{"formula": "lithium germanide LiGe", "sg": "I41/a", "case": "(110) slab, 3.5-Å-thick slab", "xc": "GGA-PBEsol", "electron work function [eV]": 3.35}
{"formula": "PtNiAl2 intermetallic", "sg": "Pmn21", "case": "(100) slab, 4.1-Å-thick slab", "xc": "GGA-PBEsol", "electron work function [eV]": 4.79}
{"formula": "HfTa2C3", "sg": "P-3m1", "case": "(10-10) surface, 11.0 Å film", "xc": "revPBE", "electron work function [eV]": 3.95}
{"formula": "YAuSn intermetallic", "sg": "P63mc", "case": "(10-10) slab, 4.1-Å-thick slab", "xc": "r²SCAN", "electron work function [eV]": 4.41}
{"formula": "indium bismuth telluride In2BiTe3", "case": "(10-10)-oriented film, around 8 Å thick, {211} surface in the parent cubic setting", "xc": "MS2", "electron work function [eV]": 4.18}
{"formula": "tantalum tin selenide TaSn3Se8", "sg": "P2/m", "case": "two-dimensional crystal, 1L nanosheet", "xc": "PBE+D3(BJ)", "electron work function [eV]": 5.26}
{"formula": "magnesium cadmium sulfide MgCd3S4", "sg": "P21/m", "case": "(010) slab, 9.5-Å-thick slab", "xc": "GGA-PBEsol", "electron work function [eV]": 5.01}
{"formula": "InAl3", "sg": "Pmmm", "case": "(110) surface, 7.2 Å film", "xc": "LDA", "electron work function [eV]": 4.23}
{"formula": "TiSSe", "sg": "P3m1", "case": "sheet, 3 layers", "xc": "PBE+D3(BJ)", "remark": "doubtful", "electron work function [eV]": 5.51}
{"formula": "hafnium vanadium selenide Hf2VSe6", "case": "two-dimensional crystal", "xc": "MS2", "electron work function [eV]": 5.84}
{"formula": "Ag2In5 intermetallic", "sg": "C2/m", "case": "(100) slab, 10.0-Å-thick slab", "xc": "GGA-PBE", "remark": "doubtful: the cells may differ in a second way, such as a distortion that only some of them made, so their differences needn't come from the stated change", "electron work function [eV]": 3.81}
{"formula": "molybdenum chromium silicide MoCrSi2", "sg": "P21", "case": "(001) slab, 14.1-Å-thick slab", "xc": "LDA", "electron work function [eV]": 4.13}
{"formula": "Bi2Sb2S3Te3", "case": "Pb substituting for Sb (6-fold site) in a sheet, 1 in 4", "xc": "revPBE", "remark": "doubtful", "electron work function [eV]": 5.96}
{"formula": "Heusler Co2MnSi", "sg": "Fm-3m", "case": "(110) slab, 3.9-Å-thick slab", "xc": "GGA-PBE", "electron work function [eV]": 4.62}
{"formula": "SnCdTe2", "sg": "R-3m", "case": "(11-20) surface, 8.6 Å film", "xc": "LDA", "electron work function [eV]": 4.58}
{"formula": "Cu3Al", "sg": "Pmmn", "case": "(001) surface, 4.6 Å film", "xc": "LDA", "electron work function [eV]": 4.98}